Calculated properties

LAK on r2SCAN geometries predicts that an O atom (neighbours Ga at 1.82 Å (which has 3 O), Ga at 1.87 Å (4 O), Ga at 1.99 Å (5 O); 3.69 Å from the defect) at interstitial H (charge 0; as a hydroxyl; nearest metals Ga at 2.2 Å, Ga at 2.6 Å, Ga at 2.7 Å, Ga at 2.7 Å and Ga at 2.7 Å) in Ga2O3 in the amorphous phase (remark: a learned potential made the glass; this form is never the stable one in HSE06) has an atomic s spin population ρs in the PAW sphere of 0.007 electrons and a p contribution to the atom's net spin in its projector augmented-wave (PAW) sphere of 0.055 electrons. r2SCAN gives an O atom (neighbours Ga at 1.88 Å (which has 4 O), Zn at 2.02 Å (4 O), Zn at 2.04 Å (4 O), In at 2.23 Å (3 O); 4.66 Å from the defect) at an O vacancy holding one H (charge 0; as H on metal; the missing O was bonded to 3 In and 1 Ga; nearest metals Ga at 1.9 Å, In at 2.6 Å, In at 2.6 Å, In at 3.2 Å and Ga at 3.2 Å) in low-density amorphous InGaZnO4 (5.53 g/cm³) (remark: a learned potential made the glass; this form is never the stable one in HSE06) an atomic s spin population ρs in the PAW sphere of 0.006 electrons and a p contribution to the atom's net spin in its projector augmented-wave (PAW) sphere of 0.069 electrons. LAK on r2SCAN geometries gives an O atom (neighbours Zn at 1.99 Å (which has 4 O), Zn at 2.07 Å (4 O), In at 2.18 Å (6 O), In at 2.26 Å (4 O); 2.71 Å from the defect) at an O vacancy (charge +1; the missing O was bonded to 2 In and 1 Zn; nearest metals In at 2.0 Å, Zn at 2.1 Å, In at 2.2 Å, In at 3.1 Å and In at 3.3 Å) in amorphous In-Zn oxide (In:Zn = 1:1) (remark: a learned potential made the glass; it may ionize in a larger cell; this form is never the stable one in HSE06) an atomic s spin population ρs in the PAW sphere of 0.005 electrons and a p contribution to the atom's net spin in its projector augmented-wave (PAW) sphere of 0.061 electrons. r2SCAN gives an In atom (neighbours O at 2.06, 2.09, 2.15, 2.22 and 2.57 Å; nearest metal Ga at 3.23 Å; 4.42 Å from the defect) at an O vacancy (charge +1; the missing O was bonded to 3 In and 1 Zn; nearest metals In at 2.0 Å, Zn at 2.1 Å, In at 2.3 Å, In at 2.3 Å and In at 3.7 Å) in amorphous InGaZnO_x (In/Ga/Zn molar ratio 2/1/1) (remark: a learned potential made the glass; it may ionize in a larger cell; this form is never the stable one in HSE06) an atomic s spin population ρs in the PAW sphere of 0.012 electrons, a p contribution to the atom's net spin in its projector augmented-wave (PAW) sphere of 0.006 electrons and a net spin of d character in the atom's projector augmented-wave sphere of 0.000 electrons. HSE06 on r2SCAN geometries gives an In atom (neighbours O at 2.07, 2.11, 2.13, 2.16 and 2.20 Å; nearest metal Zn at 2.97 Å; 4.69 Å from the defect) at an O vacancy (charge +1; the missing O was bonded to 2 Ga and 1 Zn; nearest metals Zn at 1.8 Å, Ga at 1.8 Å, Ga at 2.9 Å, Ga at 3.2 Å and Ga at 3.2 Å) in amorphous InGaZnO_x (In/Ga/Zn molar ratio 1/2/1) (remark: a learned potential made the glass; this form is never the stable one in HSE06) an atomic s spin population ρs in the PAW sphere of 0.002 electrons, a p contribution to the atom's net spin in its projector augmented-wave (PAW) sphere of 0.002 electrons and a net spin of d character in the atom's projector augmented-wave sphere of 0.001 electrons. LAK on r2SCAN geometries gives an H atom (neighbours In at 1.87 Å (which has 5 O), In at 2.11 Å (5 O); nearest O at 2.40 and 2.50 Å) at an O vacancy holding one H (charge 0; as H on metal; the missing O was bonded to 4 In; nearest metals In at 2.0 Å, In at 2.2 Å, In at 2.2 Å, In at 2.7 Å and Zn at 3.6 Å) in amorphous In-Zn oxide (In:Zn = 2:1) (remark: a learned potential made the glass; it may ionize in a larger cell; this form is never the stable one in HSE06) an atomic s spin population ρs in the PAW sphere of 0.006 electrons. LAK on r2SCAN geometries gives a Zn atom (neighbours O at 1.90, 1.99, 2.00 and 2.11 Å; nearest metal Ga at 2.82 Å; 5.11 Å from the defect) at an O vacancy (charge +1; the missing O was bonded to 1 In, 1 Ga and 1 Zn; nearest metals In at 1.9 Å, Zn at 2.3 Å, Ga at 2.6 Å, In at 3.0 Å and In at 3.2 Å) in amorphous InGaZnO_x (In/Ga/Zn molar ratio 2/3/1) (remark: a learned potential made the glass; this form is never the stable one in HSE06) an atomic s spin population ρs in the PAW sphere of 0.002 electrons, a p contribution to the atom's net spin in its projector augmented-wave (PAW) sphere of 0.002 electrons and a net spin of d character in the atom's projector augmented-wave sphere of 0.001 electrons. r2SCAN gives an O atom (neighbours Ga at 1.86 Å (which has 4 O), In at 2.12 Å (5 O), In at 2.13 Å (5 O); 2.89 Å from the defect) at an O vacancy (charge +1; the missing O was bonded to 2 In and 2 Zn; nearest metals Zn at 1.8 Å, In at 2.2 Å, In at 2.5 Å, Zn at 2.6 Å and Ga at 3.3 Å) in amorphous InGaZnO_x (In/Ga/Zn molar ratio 1/1/2) (remark: a learned potential made the glass; this form is never the stable one in HSE06) an atomic s spin population ρs in the PAW sphere of 0.009 electrons and a p contribution to the atom's net spin in its projector augmented-wave (PAW) sphere of 0.062 electrons. LAK on r2SCAN geometries predicts that an H atom (neighbours Ga at 1.64 Å (which has 3 O), Zn at 1.96 Å (3 O); nearest O at 2.82 and 2.84 Å) at an O vacancy holding one H (charge 0; as H on metal; the missing O was bonded to 2 Ga and 1 Zn; nearest metals Ga at 1.8 Å, Zn at 2.0 Å, Ga at 2.9 Å, Zn at 3.0 Å and Zn at 3.1 Å) in amorphous GaZnO_x (Ga/Zn = 1/1) (remark: a learned potential made the glass; this form is never the stable one in HSE06) has an atomic s spin population ρs in the PAW sphere of 0.005 electrons. LAK on r2SCAN geometries gives an H atom (neighbours Zn at 1.74 Å (which has 4 O), Zn at 1.76 Å (4 O); nearest O at 2.41 and 2.43 Å) with the most spin in its sphere at interstitial H (charge 0; as H on metal; nearest metals Zn at 1.7 Å, Zn at 1.8 Å, Zn at 2.5 Å, Zn at 2.8 Å and Zn at 2.8 Å) in amorphous In-Zn oxide (In:Zn = 1:3) (remark: a learned potential made the glass; the structure isn't a minimum in HSE06; this form is never the stable one in HSE06) an atomic s spin population ρs in the PAW sphere of 0.172 electrons. HSE06 on r2SCAN geometries predicts that an In atom (neighbours O at 2.05, 2.13 and 2.18 Å; nearest metal Zn at 2.91 Å; 1.82 Å from the defect) with the most spin in its sphere at an O vacancy (charge +1; the missing O was bonded to 1 In, 2 Ga and 1 Zn; nearest metals In at 1.8 Å, Ga at 2.1 Å, Zn at 2.1 Å, Ga at 2.2 Å and In at 3.8 Å) in amorphous InGaZnO_x (In/Ga/Zn molar ratio 3/1/2) (remark: a learned potential made the glass; it may ionize in a larger cell; this form is never the stable one in HSE06) has an atomic s spin population ρs in the PAW sphere of 0.206 electrons, a p contribution to the atom's net spin in its projector augmented-wave (PAW) sphere of 0.090 electrons and a net spin of d character in the atom's projector augmented-wave sphere of -0.003 electrons. HSE06 on r2SCAN geometries gives an In atom (neighbours O at 2.11, 2.14, 2.14, 2.17 and 2.27 Å; H at 2.18 Å; nearest metal Zn at 3.03 Å; 2.18 Å from the defect) at interstitial H (charge 0; as H on metal; nearest metals Zn at 1.7 Å, In at 2.2 Å, Zn at 2.3 Å, Zn at 2.7 Å and In at 3.2 Å) in amorphous InZnO_x (In/Zn = 1/2) (remark: a learned potential made the glass; the structure isn't a minimum in HSE06; this form is never the stable one in HSE06) an atomic s spin population ρs in the PAW sphere of -0.007 electrons, a p contribution to the atom's net spin in its projector augmented-wave (PAW) sphere of -0.005 electrons and a net spin of d character in the atom's projector augmented-wave sphere of 0.007 electrons. HSE06 on r2SCAN geometries predicts that an In atom (neighbours O at 2.13, 2.15, 2.16, 2.17, 2.18 and 2.42 Å; nearest metal Ga at 2.86 Å; 5.12 Å from the defect) at an O vacancy holding one H (charge 0; as H on metal; the missing O was bonded to 1 Ga and 3 Zn; nearest metals Zn at 1.7 Å, Ga at 1.8 Å, Zn at 2.0 Å, In at 3.2 Å and Ga at 3.5 Å) in amorphous InGaZnO_x (In/Ga/Zn molar ratio 3/2/1) (remark: a learned potential made the glass; this form is never the stable one in HSE06) has an atomic s spin population ρs in the PAW sphere of 0.002 electrons, a p contribution to the atom's net spin in its projector augmented-wave (PAW) sphere of 0.002 electrons and a net spin of d character in the atom's projector augmented-wave sphere of 0.002 electrons. LAK on r2SCAN geometries gives a Ga atom (neighbours O at 1.82, 1.88, 1.88 and 1.88 Å; nearest metal Ga at 3.02 Å; 4.72 Å from the defect) at an O vacancy holding one H (charge 0; as H on metal; the missing O was bonded to 1 In and 2 Ga; nearest metals Ga at 1.9 Å, In at 2.1 Å, Ga at 2.1 Å, Ga at 3.1 Å and Ga at 3.6 Å) in amorphous InGaO_x (In/Ga = 1/5) (remark: a learned potential made the glass; this form is never the stable one in HSE06) an atomic s spin population ρs in the PAW sphere of 0.006 electrons, a p contribution to the atom's net spin in its projector augmented-wave (PAW) sphere of 0.006 electrons and a net spin of d character in the atom's projector augmented-wave sphere of 0.002 electrons. r2SCAN predicts that a Ga atom (neighbours O at 1.87, 1.88, 1.89 and 1.89 Å; nearest metal Ga at 2.92 Å; 1.98 Å from the defect) at an O vacancy (charge +1; the missing O was bonded to 2 Ga and 1 Zn; nearest metals Ga at 1.9 Å, Ga at 2.0 Å, Zn at 2.5 Å, Ga at 3.0 Å and Ga at 3.2 Å) in amorphous GaZnO_x (Ga/Zn = 5/1) (remark: a learned potential made the glass; this form is never the stable one in HSE06) has an atomic s spin population ρs in the PAW sphere of 0.021 electrons, a p contribution to the atom's net spin in its projector augmented-wave (PAW) sphere of 0.025 electrons and a net spin of d character in the atom's projector augmented-wave sphere of 0.010 electrons. LAK on r2SCAN geometries predicts that an In atom (neighbours O at 2.11, 2.14, 2.17, 2.26, 2.28 and 2.61 Å; nearest metal In at 3.22 Å; 4.19 Å from the defect) at an O vacancy (charge +1; the missing O was bonded to 4 In; nearest metals In at 2.2 Å, In at 2.2 Å, In at 2.3 Å, In at 2.7 Å and In at 3.8 Å) in amorphous InGaZnO_x (In/Ga/Zn molar ratio 4/1/1) (remark: a learned potential made the glass; it may ionize in a larger cell; this form is never the stable one in HSE06) has an atomic s spin population ρs in the PAW sphere of 0.006 electrons, a p contribution to the atom's net spin in its projector augmented-wave (PAW) sphere of 0.000 electrons and a net spin of d character in the atom's projector augmented-wave sphere of 0.001 electrons.